First-principles data

Sn5Si2C (P3m1, trigonal), at 8 gigapascals
functional: GFN1-xTB (tight binding)
lowest optical phonon frequency at Γ (imaginary shown as negative): -29.90 cm-1

CdY4Se7 (Cm, monoclinic)
functional: DFT-PBEsol
volumetric mass density: 5.710 g cm⁻³
mean nearest-neighbour (NN) spacing: 2.789 Å
lattice parameter along the a axis: 13.06 Å
b-axis length: 3.941 Å
c: 11.98 Å
conventional-cell β: 105.5 degrees

LaNiGe (P4/nmm)
functional: DFT-PBEsol
ΔH_f: -0.72 eV atom⁻¹

In2Al2NSb3 (P3m1, trigonal)
functional: DFT (r2SCAN)
atomic volume: 27.1 A^3/atom

Ta2CrMn (P4/mmm, tetragonal)
functional: DFT-PBEsol
density of states within about 0.2 eV of the Fermi energy: 0.726 states/eV per atom
avg. Fermi velocity v_F: 3.994 10⁵ m/s
VRH shear modulus G: 95.60 GPa
VRH Young's modulus: 254.1 GPa
elastic modulus C11: 435.2 GPa
elastic modulus C12: 158.0 GPa

GaAl2PAs2 (Imm2, orthorhombic)
functional: DFT (r2SCAN)
S-wave velocity of the polycrystalline material: 3.549 km/s
Θ_D (elastic): 418.6 K

CsNaTeBr4Cl2 (C2, monoclinic)
functional: hybrid DFT (HSE06)
remark: without LO-TO splitting
ω_max(Γ): 255 cm-1

CdHfZn (I4mm, tetragonal)
functional: DFT-PBEsol
product of resistivity and electron mean free path, averaged over directions: 11.49 10⁻¹⁶ Ω m²
in-plane ρλ product: 8.948 10⁻¹⁶ Ω m²
c-axis resistivity–mean free path product: 26.67 10⁻¹⁶ Ω m²
Poisson's ratio from the Hill-averaged bulk and shear moduli: 0.298
polycrystalline P-wave velocity: 3.870 km/s
S-wave velocity of the polycrystalline material: 2.076 km/s

AgNi2Si (I4/mcm)
functional: DFT-PBEsol
density of states within about 0.4 eV of the Fermi energy: 0.505 states/eV per atom

KTlPbI4 (Cm, monoclinic)
functional: AM05
K_0: 11 GPa

Pt2CuIn (Fm-3m, cubic)
functional: SCAN+rVV10
density of states within about 0.2 eV of the Fermi energy: 0.428 states/eV per atom
avg. Fermi velocity v_F: 7.567 10⁵ m/s
E − E(I4/mmm): 109.6 meV atom⁻¹

FrKBr2 (R-3m, rhombohedral)
functional: r²SCAN+D3(BJ)
ΔH_f: -2.11 eV atom⁻¹

YAuZnIn (F-43m, cubic)
functional: r²SCAN+rVV10
atomic volume: 20.2 A^3/atom

Rb2PdTe2 (Immm, orthorhombic)
functional: hybrid DFT (HSE06)
calculated VBM–CBM gap: 1.11 eV

MgLi2SnSe4 (I-4, tetragonal)
functional: r²SCAN50
calculated VBM–CBM gap: 5.40 eV
measured: MgLi2SnSe4 (orthorhombic): band gap 2.62 eV

B20 chromium monogermanide (P2_13, cubic)
functional: PBEsol+DMFT
highest long-lived on-site d-electron moment in the paramagnetic (PM) phase: 0.913 μ_B
largest instantaneous d-electron local moment: 2.197 μ_B
QP mass enhancement: 1.974